formula; case; method; remark; passivation reaction energy (negative if exothermic) exchanging atoms with α-rhombohedral B and Si (Fermi level at mid-gap of Si0.75Ge0.25) [eV]
Si dangling bond (backed by two Si and one O) with B in place of the Si near the interface of SiO2 on Si0.75Ge0.25(001) strained to Si; 0.8 angstroms inside the Si0.75Ge0.25 from interface 2; DFT-r2SCAN; "one site in one model; not checked against measurements"; -0.44